Simulation summary

crystal; symmetry; case; theory; result
WMo; Ama2; (010) biaxial strain, ε = -0.8%; r2SCAN meta-GGA; "longest distance from W to its first shell of neighbours 3.103 Å; strain normal to the (010) plane 0.747 %"
HfWO4; Cmmm; -2% strain applied along the [001] axis; r2SCAN meta-GGA; "longest distance from W to its first shell of neighbours 2.059 Å; mean transverse strain 0.742 %"
Ta2WGe6; C222; -4.5% uniaxial strain along [100]; DFT (PBE); "longest distance from W to its first shell of neighbours 2.954 Å; mean transverse strain 1.004 %"
TiWNi4; C2/m; (010) biaxial strain, ε = -1%; DFT (PBE); "longest distance from W to its first shell of neighbours 2.784 Å; strain normal to the (010) plane 1.301 %"